First-principles data

LDA predicts that Ba2Zn in Amm2 (remark: doubtful: it includes the strain energy of another functional's geometry) has a ΔHf of 0.0 eV atom⁻¹.
LDA predicts that In3Sn in I4/mmm has a ΔHf of 0.0 eV atom⁻¹.
PBEsol gives Rh2PtIn in I4/mmm a ΔHf of -0.2 eV atom⁻¹.
HSE06 predicts that RhNi3 in I4/mmm (remark: doubtful: the cell isn't fully relaxed) has a ΔHf of 0.0 eV atom⁻¹.
PBEsol predicts that ZnAsP in I2_12_12_1 has a ΔHf of -0.1 eV atom⁻¹.
r²SCAN predicts that Ru3CuSi2 in P4/mmm has a ΔHf of -0.4 eV atom⁻¹.
PBEsol predicts that SnGeSi2O8 in C2/m has a ΔHf of -2.2 eV atom⁻¹.
r²SCAN gives Ti2NbAl3 in Cmmm a ΔHf of -0.4 eV atom⁻¹.